{"formula": "Bi4S3Te3", "case": "As substituting for S (3-fold site) in a sheet, 1 in 6", "xc": "revPBE+D3(BJ)", "remark": "doubtful: it includes the strain energy of another functional's geometry", "substitutional energy [eV]": 1.87}
{"formula": "zirconium tin carbide Zr3SnC4", "sg": "P-43m", "xc": "WC", "remark": "doubtful: it includes the strain energy of another functional's geometry", "excess enthalpy over a mechanical mixture of F-43m ZrC and F-43m SnC [meV per atom]": 80.2}
{"formula": "GeSi2N4", "sg": "P21/m", "xc": "DFT-PBE", "cell parameter a [Å]": 7.813, "lattice parameter b [Å]": 2.994, "c [Å]": 7.850, "conventional-cell β [deg]": 119.7}
{"formula": "orthorhombic LaTaO4 (010)", "case": "22.5 Å thick", "xc": "DFT-PBE", "surface energy per unit area [J/m²]": 0.66}
{"formula": "TiCoSi", "sg": "Pnma", "case": "(010) surface, 3.7 Å film", "xc": "DFT-PBE", "density of states within about 0.2 eV of the Fermi energy [states/eV per atom]": 0.886}
{"formula": "Ge2CO2", "sg": "I-4m2", "xc": "PBE+D3(BJ)", "mean atomic volume [Å³ per atom]": 12.2}
{"formula": "magnesium iron fluoride MgFeF4", "sg": "Cmmm", "xc": "PET-OMat-S (machine-learned potential)", "arithmetic mean of the Voigt and Reuss shear moduli [GPa]": 38.62, "aggregate Young's modulus Y (VRH) [GPa]": 101.6}
{"formula": "InAlPAs", "sg": "P3m1", "case": "substitutional selenium on the arsenic site, +1% biaxial strain in the (0001) plane (indexed on the ordered cell), 11.1% Se doping", "xc": "DFT-PBEsol", "cell parameter a [Å]": 4.119, "c [Å]": 6.678, "average distance from the impurity site to the 4 nearest atoms [Å]": 2.633, "relative change in mean atomic volume [%]": 0.357}